First-principles data

compound, system, theory, remark, thermodynamically stable charge state for all Fermi levels in the gap of amorphous InGaZn4O7 [e]
a-HfO2/a-InGaZn4O7 interface with a nearby oxygen vacancy, 0.1 Å into the amorphous InGaZn4O7 from interface 2, TASK, one site in one model; shallow levels aren't counted; a lower structure may be missing, 2
a-Al2O3/a-InGaZn4O7 interface with a nearby oxygen vacancy, "3.0 Å into the amorphous Al2O3 from interface 1, at a site bonded to 3 Al", HISS, one site in one model; shallow levels aren't counted; the defect moves or rebonds away from this site; a lower structure may be missing, 2